Simulation summary

Compound; System; Theory; Remark; ¹⁷O quadrupolar coupling constant C_Q [MHz]
amorphous InGaZnO4; "O atom (bonded to 1 In, 1 Ga and 1 Zn; 2.83 Å from the defect) at an O vacancy holding one H (charge +1; as H on metal; the missing O was bonded to 2 Ga and 1 Zn; nearest metals Zn at 2.2 Å, Ga at 2.2 Å, Ga at 2.4 Å, Zn at 2.8 Å and Ga at 3.2 Å)"; LAK on r²SCAN geometries; "such values missed their lab check; a learned potential made the glass"; 4.88